Simulation summary

wurtzite-phase Al₀.₆₇Sc₀.₃₃N(0001) layer between two molybdenum (110) contacts held at the same potential, 8 cation planes thick, ordered alloy with zigzag chains of the rarer cation, bcc Mo strained to fit the film, abrupt single-domain model, with 1/3 N removed and 1/3 O added for each outermost cation at its top interface, polarized toward the top interface by r²SCAN+rVV10 (remark: not checked against measurements) -> Δ(E_CBM − EF) at the top interface relative to the stoichiometric termination -0.57 eV
a shorted capacitor of polar (Pca21) Hf0.5Zr0.5O2 (001) between Mo(110) electrodes, 8 cation planes thick, ordered alloy, bcc Mo strained to fit the film, abrupt single-domain model, polarization counted from cubic fluorite, with La in place of all the outermost cations and 1/2 O removed for each outermost cation at its top interface, polarized away from the top interface by r²SCAN+rVV10 (remark: not checked against measurements) -> Δ(E_CBM − EF) at the top interface relative to the stoichiometric termination 0.70 eV
short-circuited CoSi₂(001)/Hf₀.₅Zr₀.₅O₂(001)/CoSi₂(001) capacitor with a ferroelectric Pca2_1 film and Si-terminated electrodes, 8 cation planes thick, ordered alloy, fluorite-type CoSi2 strained to fit the film, abrupt single-domain model, polarization counted from cubic fluorite, with 1/2 H added for each outermost cation at its top interface, polarized away from the top interface by RPBE on r²SCAN+rVV10 geometries (remark: not checked against measurements; the electrode is strained by up to 5.1%) -> Δ(E_CBM − EF) at the top interface relative to the stoichiometric termination -0.16 eV
wurtzite-phase Al₀.₆₇Sc₀.₃₃N(0001) layer between two platinum (111) contacts held at the same potential, 8 cation planes thick, ordered alloy with zigzag chains of the rarer cation, fcc Pt strained to fit the film, abrupt single-domain model, with Sc in place of all the outermost cations at its top interface, polarized toward the top interface by RPBE on r²SCAN+rVV10 geometries (remark: not checked against measurements) -> Δ(E_CBM − EF) at the top interface relative to the stoichiometric termination 0.78 eV